Formula & Symmetry & Theory & Remark & Result \\
\hline
Ti2SiC & R3m & hybrid DFT (HSE06) & - & volume 12.7 Å³/atom \\
La2Au & P-3m1 & DFT (PBEsol) & doubtful & ⟨vF⟩ 3.489 10⁵ m/s \\
Ta4AsP3 & Cm & HSE03 & - & computed band-gap energy 0.00 eV \\
MgPtZn & Amm2 & DFT (r2SCAN) & - & computed band-gap energy 0.00 eV \\